Relaxed structures from a DFT study of the reaction Si-O + CH3OH → Si-OCH3 + H-O of one molecule with one Si-O bond in amorphous Zn2SiO4

They can include metastable forms, forms that only their symmetry keeps from distorting, and reference structures, such as a clean host or a free molecule. Many lattices were held, and may come from another functional. Learned potentials proposed many of the starting structures, and made any amorphous part.

A cell of the film after the reaction (1 C, 4 H, 65 O, 16 Si and 32 Zn atoms), relaxed in r2SCAN+rVV10:
118
Lattice="11.0656 0.1353 -0.1049 0.1391 10.9908 -0.0523 -0.1065 -0.0518 11.2857" pbc="T T T"
Si 7.588 2.79 0
O 10.907 7.402 0.001
Zn 8.929 7.882 -0.032
O 2.338 6.223 0.172
O 11.11 4.765 0.319
O 6.44 1.718 0.396
O 7.531 6.531 0.386
O 4.439 7.782 0.434
Zn 0.687 9.074 0.486
O 9.989 10.074 0.473
O 3.618 1.311 1.04
Zn 6.315 7.866 1.213
O 8.05 3.47 1.395
O 7.947 8.869 1.45
Zn 1.925 2.143 1.482
Zn 7.7 5.296 1.874
Si 9.089 9.923 1.858
Zn 3.34 8.088 2.028
Zn 10.627 4.623 2.242
O 1.59 8.863 2.208
O 8.394 0.365 2.356
Zn 7.134 1.851 2.425
O 5.043 10.422 2.417
Si 4.091 0.834 2.523
O 0.475 2.646 2.53
O 2.969 4.076 2.574
O 0.93 5.886 2.764
O 6.14 5.159 2.918
O 9.187 6.115 2.902
Zn 11.098 7.67 2.875
O 5.563 8.092 3.014
O 10.093 9.285 3.014
O 5.127 1.933 3.179
Zn 4.788 3.926 3.173
O 2.757 0.621 3.402
Si 2.372 5.38 3.356
O 3.35 6.689 3.361
Zn 0.861 10.25 3.399
Si 5.607 9.566 3.712
O 10.675 0.871 3.897
Si 0.05 2.312 4.146
H 2.228 2.689 4.058
O 10.301 3.94 4.073
Zn 6.18 6.577 4.129
Zn 8.713 0.479 4.319
O 7.595 2.147 4.301
O 6.958 10.185 4.287
Si 8.916 6.432 4.482
O 7.814 7.582 4.72
O 1.661 2.41 4.809
O 2.171 4.984 4.919
O 4.534 9.424 4.973
Zn 5.849 2.054 5.146
O 10.405 6.871 5.068
Zn 3.735 7.562 5.068
O 1.638 9.894 5.221
Zn 8.676 3.339 5.332
O 4.785 3.705 5.308
Zn 2.624 0.511 5.35
Zn 0.298 5.013 5.369
O 8.271 5.226 5.402
O 10.487 2.462 5.746
O 5.138 6.364 5.77
Zn 7.639 9.183 5.812
O 8.69 10.979 6.239
Zn 2.561 3.504 6.317
O 2.236 7.446 6.308
H 0.091 0.466 6.425
Si 4.98 4.892 6.419
O 5.953 0.774 6.607
Si 1.816 9.008 6.564
C 10.999 1.619 6.724
O 3.269 1.571 6.891
Zn 4.961 10.129 6.898
O 7.941 2.511 7.016
Zn 10.366 7.476 6.957
Si 7.481 0.939 7.172
H 0.886 1.848 7.202
O 0.927 4.502 7.192
Zn 7.796 5.593 7.254
O 3.653 4.793 7.418
O 8.86 8.584 7.448
O 0.433 8.88 7.406
O 3.044 9.703 7.379
O 6.154 4.557 7.495
O 6.419 9.057 7.504
H 10.339 1.602 7.589
Zn 10.017 10.284 7.596
O 9.742 5.809 7.745
Zn 2.466 6.264 7.856
Si 10.921 4.846 8.293
Si 3.329 1.248 8.504
Si 7.556 8.407 8.465
O 7.696 0.622 8.727
O 7.246 6.817 8.658
Zn 8.477 2.765 8.825
O 1.787 0.997 8.924
O 10.283 3.557 9.001
Zn 4.96 4.024 9.016
O 4.356 10.999 9.143
O 10.474 0.103 9.288
O 3.19 7.403 9.315
Zn 3.183 9.36 9.325
O 3.971 2.477 9.366
O 0.777 5.62 9.439
O 7.98 9.029 9.896
O 7.034 3.741 10.045
Si 0.845 0.319 10.056
Zn 6.652 5.728 10.14
Zn 8.865 10.889 10.231
O 4.674 5.453 10.345
O 1.725 9.932 10.502
O 8.823 1.982 10.716
Si 3.635 6.645 10.701
Zn 4.733 1.216 10.774
Zn 10.533 2.954 10.901
Si 0.651 5.897 11.073
O 0.717 1.4 11.259

A cell of the film with the gas or its products, at a minimum along the reaction's path (1 C, 4 H, 65 O, 16 Si and 32 Zn atoms), relaxed in r2SCAN+rVV10:
118
Lattice="10.739 0.0169 0.0039 0.0152 11.0686 -0.0798 0.0043 -0.0804 10.8331" pbc="T T T"
O 3.971 7.812 0.005
H 5.287 4.951 0.121
Zn 5.921 8.198 0.084
O 10.503 8.709 0.223
O 3.554 11.044 0.22
Si 3.142 3.597 0.335
Si 2.718 6.755 0.316
O 8.446 6.931 0.282
O 9.459 2.895 0.478
Si 7.441 0.051 0.636
O 6.461 1.351 0.679
O 3.123 5.199 0.666
Zn 0.57 2.305 0.878
Zn 10.456 10.48 0.934
Si 9.773 7.515 1.045
O 6.538 9.833 0.983
O 10.695 6.178 1.132
Zn 3.229 9.195 1.159
Zn 4.547 1.135 1.449
O 6.637 4.107 1.543
O 8.741 0.163 1.639
O 2.194 7.482 1.686
O 3.593 2.94 1.812
O 6.093 7.132 1.788
Zn 7.591 5.835 1.935
Zn 8.244 3.059 2.057
O 0.865 3.912 2.062
Si 10.66 5.174 2.4
O 1.342 1.407 2.506
Zn 5.022 4.186 2.598
O 9.384 7.968 2.574
O 2.884 10.244 2.674
O 9.099 4.782 2.757
Zn 6.124 9.802 2.881
O 0.226 10.244 2.932
O 5.404 0.583 3.154
Si 5.401 6.997 3.246
Si 1.588 0.035 3.304
Zn 2.005 3.03 3.317
O 4.234 5.848 3.319
Zn 2.396 6.476 3.387
Zn 8.961 10.978 3.488
O 7.785 1.905 3.596
O 0.552 5.918 3.702
O 4.87 8.486 3.654
Zn 0.144 8.408 3.789
O 6.715 6.43 4.044
Si 6.232 1.646 4.064
O 5.423 3.039 4.128
Zn 8.144 7.903 4.212
O 7.561 9.745 4.169
Zn 3.441 9.578 4.454
O 1.908 8.066 4.565
O 2.09 0.201 4.838
O 10.73 3.251 4.929
O 2.494 3.68 5.036
Zn 9.999 5.117 5.159
O 9.599 0.681 5.255
Zn 8.944 2.471 5.267
O 9.028 6.692 5.425
O 10.095 9.206 5.499
O 6.322 1 5.587
Zn 4.305 3.478 5.608
Zn 7.262 5.712 5.753
Si 1.16 3.571 6.025
O 3.258 6.477 6.028
O 8.125 3.961 6.063
Si 2.334 7.826 6.138
Zn 6.9 9.907 6.053
Si 9.902 10.606 6.288
O 6.632 8.055 6.376
O 3.252 9.162 6.405
O 5.324 4.834 6.587
Zn 2.163 0.583 6.686
O 0.648 4.943 6.718
Zn 10.057 7.618 6.702
O 4.131 1.91 6.806
Si 5.518 1.117 7.046
O 1.468 2.468 7.174
Si 4.104 5.74 7.205
O 1.202 7.637 7.24
O 8.498 10.509 7.202
O 0.375 10.918 7.3
O 5.407 10.641 7.403
Zn 7.136 3.919 7.693
O 7.431 6.122 7.845
Si 6.418 7.432 7.846
O 6.489 1.988 8.023
O 4.8 7.03 7.974
O 3.149 4.752 8.067
Zn 4.09 9.362 8.149
Zn 8.086 1.002 8.484
Zn 3.231 2.762 8.49
Zn 0.53 1.364 8.649
Zn 1.202 5.25 8.58
O 9.692 7.937 8.567
O 2.64 0.829 8.708
O 9.572 2.214 8.745
Zn 8.413 9.273 8.921
O 6.581 8.59 8.986
H 5.586 4.63 9.183
Zn 8.934 6.257 9.198
Zn 0.839 8.259 9.22
O 2.436 9.442 9.309
O 10.134 4.743 9.381
O 7.7 3.821 9.608
H 4.403 5.774 9.735
Si 9.278 3.431 9.805
O 1.749 6.621 9.856
O 8.14 10.873 9.926
Si 2.398 10.953 9.926
C 5.348 5.333 9.983
O 6.298 6.336 10.055
O 4.341 2.949 10.188
O 1.815 3.03 10.386
H 7.107 6.053 10.522
O 0.873 0.311 10.573
Zn 6.271 2.98 10.646

A cell of the film with the gas or its products, at a minimum along the reaction's path (1 C, 4 H, 65 O, 16 Si and 32 Zn atoms), relaxed in r2SCAN+rVV10:
118
Lattice="10.739 0.0169 0.0039 0.0152 11.0686 -0.0798 0.0043 -0.0804 10.8331" pbc="T T T"
H 5.265 5.371 0.081
Si 2.872 6.709 0.205
O 10.211 8.789 0.154
O 3.566 0.017 0.274
Si 3.228 3.597 0.339
O 8.262 6.925 0.321
Zn 6.382 8.104 0.273
O 9.468 2.895 0.478
Si 7.517 0.079 0.71
O 6.48 1.328 0.693
O 3.264 5.19 0.697
Zn 0.597 2.344 0.838
Si 9.611 7.563 1.043
Zn 10.468 10.501 0.984
O 10.591 6.263 1.058
Zn 3.348 9.176 1.054
O 6.663 9.841 1.103
Zn 4.567 1.131 1.478
O 2.293 7.472 1.544
O 6.601 4.016 1.571
O 8.798 0.269 1.73
O 3.618 2.905 1.803
Zn 7.553 5.703 1.808
O 6.078 6.996 1.844
O 0.874 4.009 2.013
Zn 8.262 2.997 2.068
Si 10.622 5.248 2.325
O 1.276 1.381 2.486
Zn 4.982 4.16 2.642
O 9.305 7.998 2.583
O 2.902 10.206 2.58
O 9.086 4.787 2.72
O 0.278 10.129 2.932
Zn 6.126 9.853 2.972
Si 1.612 -0.012 3.234
O 5.412 0.621 3.193
Zn 2.402 6.456 3.239
Si 5.396 6.967 3.321
Zn 1.787 3.015 3.374
O 4.223 5.823 3.398
Zn 9.054 10.921 3.54
O 0.497 6.06 3.603
O 4.876 8.488 3.616
O 7.789 1.941 3.661
Zn 0.196 8.243 3.828
Si 6.237 1.682 4.108
O 5.412 3.063 4.207
O 6.651 6.482 4.223
Zn 8.125 7.9 4.238
O 7.602 9.767 4.202
Zn 3.399 9.515 4.402
O 2.091 7.858 4.636
O 2.133 0.165 4.752
O 10.71 3.266 4.814
O 2.43 3.712 5.026
Zn 9.863 5.06 5.091
O 9.645 0.651 5.313
Zn 8.953 2.452 5.306
O 9.015 6.689 5.445
O 10.142 9.151 5.478
O 6.337 1.002 5.619
Zn 4.212 3.451 5.639
Zn 7.249 5.82 5.937
Si 1.093 3.557 6.017
O 8.119 3.988 6.075
Zn 7.009 10.031 6.072
Si 2.5 7.76 6.239
Si 9.957 10.532 6.311
O 3.205 9.242 6.377
O 3.553 6.536 6.525
O 6.711 8.226 6.491
Zn 2.146 0.542 6.593
O 0.463 4.894 6.688
Zn 10.144 7.534 6.689
O 4.082 1.821 6.801
O 5.264 4.599 6.878
O 1.276 2.301 7.015
Si 5.507 1.112 7.065
O 1.271 7.568 7.229
O 8.599 10.462 7.282
O 0.456 10.764 7.314
O 5.467 10.663 7.483
Si 4.004 5.374 7.578
Zn 7.053 3.824 7.655
O 2.769 4.342 7.783
O 7.225 6.232 7.944
O 6.484 1.953 8.048
Si 6.511 7.737 7.988
Zn 3.952 9.635 8.11
O 4.889 7.922 8.353
Zn 8.054 0.935 8.53
Zn 0.485 1.279 8.561
Zn 3.215 2.616 8.572
Zn 1.07 5.186 8.567
O 9.8 7.749 8.567
O 2.594 0.76 8.71
O 9.569 2.167 8.745
O 4.324 5.679 9.154
Zn 0.907 8.145 9.169
Zn 8.86 9.281 9.181
Zn 8.761 6.224 9.258
H 4.587 7.737 9.316
O 7.091 8.479 9.308
O 10.067 4.743 9.398
H 6.12 4.772 9.433
O 2.367 9.42 9.443
O 7.698 3.752 9.573
Si 9.27 3.389 9.791
O 1.818 6.532 9.814
C 5.498 5.519 9.881
H 6.114 6.418 9.887
O 8.262 10.909 10.018
Si 2.35 10.957 9.987
O 4.416 3.005 10.152
O 1.897 3.024 10.4
O 0.846 0.345 10.622
Zn 6.285 2.976 10.674
O 4.163 7.692 10.775

A cell of the film after the reaction (1 C, 4 H, 65 O, 16 Si and 32 Zn atoms), relaxed in r2SCAN+rVV10:
118
Lattice="10.739 0.0169 0.0039 0.0152 11.0686 -0.0798 0.0043 -0.0804 10.8331" pbc="T T T"
Si 2.809 6.83 0.25
O 4.146 7.831 0.181
O 10.041 8.887 0.214
O 3.564 11.063 0.213
O 8.178 6.994 0.307
Zn 6.128 8.057 0.29
Si 3.135 3.662 0.366
O 9.406 2.871 0.524
O 3.2 5.274 0.643
Si 7.376 0.074 0.701
O 6.378 1.352 0.733
Zn 0.545 2.396 0.878
Zn 10.439 10.59 0.979
O 10.503 6.345 1.056
Si 9.504 7.634 1.085
O 6.531 9.832 1.095
Zn 3.32 9.238 1.219
Zn 4.45 1.186 1.514
O 6.511 4.066 1.543
O 2.13 7.563 1.559
O 8.692 0.256 1.676
Zn 7.519 5.705 1.69
O 3.507 2.996 1.851
O 0.828 4.082 2.007
Zn 8.174 3.027 2.062
O 6.211 7.07 2.095
Si 10.547 5.301 2.3
O 1.183 1.49 2.526
Zn 4.913 4.234 2.631
O 9.223 8.038 2.635
O 2.857 10.383 2.629
O 9.016 4.823 2.656
O 0.231 10.212 2.889
Zn 6.01 9.94 2.965
O 5.327 0.718 3.236
Zn 2.361 6.57 3.229
Si 1.52 0.1 3.273
Zn 1.753 3.129 3.4
O 4.173 5.907 3.396
Si 5.326 7.073 3.453
Zn 8.918 11.024 3.51
O 7.738 1.978 3.642
O 0.478 6.103 3.564
O 4.704 8.588 3.57
Zn 0.103 8.393 3.814
Si 6.188 1.772 4.131
O 5.398 3.179 4.205
O 7.466 9.854 4.209
Zn 8.052 7.997 4.293
Zn 3.291 9.639 4.447
O 1.958 7.98 4.591
O 6.338 6.842 4.703
O 2.02 0.247 4.802
O 10.713 3.401 4.893
O 9.785 0.802 5.12
O 2.43 3.722 5.094
Zn 10.296 5.354 5.173
Zn 8.968 2.545 5.274
O 9.01 6.661 5.325
O 10.021 9.313 5.413
O 6.307 1.135 5.649
Zn 4.224 3.508 5.679
Zn 7.401 5.571 5.712
Si 1.108 3.558 6.097
O 7.918 3.818 6.15
Zn 7.059 10.145 6.116
H 5.264 7.776 6.224
Si 2.262 7.855 6.212
Si 9.959 10.738 6.21
O 3.083 9.276 6.413
O 3.24 6.577 6.534
Zn 2.192 0.548 6.668
Zn 9.724 7.825 6.731
O 4.037 1.845 6.799
O 0.588 4.92 6.814
O 7.719 8.452 6.755
O 5.159 4.728 6.873
Si 5.464 1.144 7.081
O 1.312 2.354 7.135
O 0.968 7.728 7.106
O 8.599 10.889 7.115
O 5.3 7.908 7.19
O 0.445 10.844 7.255
O 5.453 10.642 7.377
Si 3.948 5.558 7.595
Zn 6.905 3.924 7.759
O 7.388 6.134 7.848
Si 6.815 7.67 7.816
O 2.871 4.463 8.103
Zn 4.106 9.382 8.078
O 6.337 1.988 8.16
Zn 7.993 1.035 8.548
Zn 0.448 1.247 8.626
Zn 3.201 2.623 8.588
O 2.627 0.772 8.721
O 9.717 7.82 8.682
O 9.545 2.187 8.811
Zn 1.103 5.114 8.752
O 4.524 6.301 8.942
Zn 0.89 8.196 9.037
Zn 8.825 6.192 9.302
O 6.764 8.36 9.275
O 2.474 9.38 9.331
H 5.576 4.608 9.369
Zn 8.646 9.172 9.444
O 10.072 4.723 9.493
O 7.653 3.813 9.644
Si 9.217 3.393 9.848
C 5.438 5.608 9.764
H 6.407 6.093 9.772
O 1.817 6.651 9.806
Si 2.398 10.901 9.939
O 8.027 10.879 9.965
O 4.33 3.008 10.23
O 1.802 3.082 10.427
O 0.867 0.272 10.557
Zn 6.213 2.975 10.669
H 5.074 5.513 10.78

A cell of the film after the gas was taken out (64 O, 16 Si and 32 Zn atoms), relaxed in r2SCAN+rVV10:
112
Lattice="10.739 0.0169 0.0039 0.0152 11.0686 -0.0798 0.0043 -0.0804 10.8331" pbc="T T T"
Si 3.38 3.74 0.191
Si 2.977 6.824 0.151
Zn 6.115 8.093 0.173
O 10.413 8.819 0.221
O 3.558 0.061 0.273
O 3.597 5.333 0.415
O 8.326 7.058 0.356
O 9.555 2.847 0.518
Si 7.428 0.027 0.692
O 6.464 1.333 0.659
Zn 0.749 2.429 0.823
Zn 10.445 10.592 0.963
O 10.652 6.315 1.102
Si 9.702 7.636 1.075
Zn 3.339 9.252 1.083
O 6.542 9.811 1.077
Zn 4.583 1.182 1.442
O 6.67 4.055 1.57
O 2.425 7.453 1.563
O 8.709 0.18 1.714
O 3.7 3.044 1.684
Zn 7.573 5.774 1.745
O 5.973 6.969 1.722
O 0.98 4.073 1.993
Zn 8.311 3.03 2.089
Si 10.676 5.264 2.339
O 1.486 1.494 2.497
Zn 5.062 4.222 2.612
O 9.393 8.085 2.62
O 2.893 10.224 2.63
O 9.13 4.809 2.67
Zn 6.114 9.837 2.968
O 0.254 10.358 2.952
O 5.402 0.615 3.158
Zn 2.11 3.153 3.244
Si 5.378 6.963 3.233
Si 1.66 0.094 3.275
Zn 2.394 6.549 3.304
O 4.208 5.825 3.387
O 7.78 1.921 3.649
O 4.87 8.465 3.63
Zn 8.895 10.998 3.568
O 0.536 6.012 3.66
Zn 0.176 8.529 3.821
O 6.71 6.453 4.027
Si 6.221 1.661 4.101
O 5.4 3.05 4.152
Zn 8.172 7.852 4.217
O 7.526 9.694 4.28
Zn 3.442 9.564 4.447
O 1.942 8.079 4.582
O 2.177 0.192 4.815
O 10.67 3.293 4.919
O 2.476 3.676 5.029
Zn 10.056 5.176 5.131
O 9.534 0.668 5.349
Zn 8.907 2.49 5.366
O 8.945 6.627 5.508
O 10.049 9.161 5.517
O 6.294 0.962 5.594
Zn 4.282 3.453 5.644
Zn 7.167 5.644 5.739
Si 1.132 3.561 6.006
O 7.994 3.926 6.144
O 3.272 6.503 6.133
Si 2.337 7.841 6.176
Zn 6.867 9.729 6.16
Si 9.861 10.551 6.334
O 6.603 7.86 6.543
O 3.259 9.175 6.462
O 5.29 4.822 6.633
Zn 2.161 0.531 6.672
O 0.653 4.929 6.736
O 4.134 1.84 6.817
Zn 10.022 7.555 6.755
Si 5.526 1.044 7.064
O 1.426 2.413 7.109
O 1.164 7.689 7.236
Si 4.071 5.7 7.299
O 8.486 10.391 7.282
O 0.372 10.851 7.304
O 5.426 10.558 7.448
Zn 7.034 3.894 7.8
O 6.496 1.911 8.042
Si 6.361 7.274 8.017
O 3.107 4.676 8.082
O 7.266 5.943 8.221
O 4.752 6.903 8.198
Zn 4.032 9.301 8.266
Zn 8.058 0.918 8.549
Zn 3.252 2.723 8.464
Zn 0.507 1.339 8.581
O 9.674 7.775 8.637
O 2.586 0.843 8.712
Zn 1.201 5.168 8.653
O 9.552 2.15 8.772
Zn 8.467 9.169 9.029
O 6.642 8.382 9.171
Zn 0.812 8.201 9.255
O 10.155 4.691 9.446
Zn 8.836 6.151 9.393
O 2.346 9.476 9.395
O 7.739 3.776 9.678
Si 9.304 3.364 9.846
O 1.867 6.627 9.811
Si 2.35 -0.063 10.04
O 4.53 3.075 10.021
O 8.14 10.787 9.99
O 1.988 3.199 10.336
O 0.877 0.43 10.632
Zn 6.312 3.036 10.696
O 4.14 7.898 10.652
